Crystal	Symmetry	System	Method	Remark	top zone-centre optical mode [cm^-1]
Al₅N₂Sb₃	Cm, no. 8	-	PET-MAD-S 1.6 (machine-learned potential)	without LO-TO splitting	699
Mn5Al6	Immm	-	PBEsol	without LO-TO splitting	382
Mn2Zn2N	P4/mmm	-	MACE-MPA-0 (machine-learned potential)	without LO-TO splitting	519
VAl₁₂	Im3̄, no. 204	-	PET-OMat-S (machine-learned potential)	without LO-TO splitting	333
KIrS₂	P6₃/mmc, no. 194	-	PET-OMat-S (machine-learned potential)	without LO-TO splitting	336
beta-KrF₂	-	pressure: 2 GPa	rVV10	without LO-TO splitting	503
AgGa₄AlSe₈	P4̄2m, no. 111	-	PBEsol	without LO-TO splitting	357
Ni₇Cu₂	P3̄1m, no. 162	-	PET-OMat-S (machine-learned potential)	without LO-TO splitting	266
Ca₂Ni₆SnC	R3̄m, no. 166	-	MACE-MPA-0 (machine-learned potential)	without LO-TO splitting	562
In6AlGaP8	Amm2	-	MACE-MPA-0 (machine-learned potential)	without LO-TO splitting	395
C₄H₁₀F₄GeS₂	P2₁/c, no. 14	-	HSE06+D3(BJ)	without LO-TO splitting	3218
NbW₂Co₄	I4mm, no. 107	-	PET-OMat-S (machine-learned potential)	without LO-TO splitting	220
ordered GaP₀.₄As₀.₄Sb₀.₂	C2, no. 5	-	GFN1-xTB (tight binding)	without LO-TO splitting	314
ScCu₄Cd	F4̄3m, no. 216	-	MACE-MPA-0 (machine-learned potential)	without LO-TO splitting	267
ordered CaGe₂Se₁.₅S₁.₅	P2/m, no. 10	-	PBEsol	without LO-TO splitting	255
Rh₃Ni₅	Cmmm, no. 65	-	MACE-MPA-0 (machine-learned potential)	without LO-TO splitting	230